DFT results

PtNa2S2 (Immm) by GGA-PBEsol -> E_f -0.9 eV/atom
MgCa2Li4Si2N6 (C2/m) by evGW@r2SCAN -> calculated maximum gap around the Fermi energy 5.251 eV, calculated occupied-unoccupied gap 5.251 eV
Sr3CaF8 (I4/mmm), Bi substituting for Ca, 1 in 4 by r²SCAN -> ΔE_sub 8.2 eV
Rh8Ti (I4/mmm), (110) slab, 22.8 Å slab by r²SCAN -> surface energy 2.4 J/m^2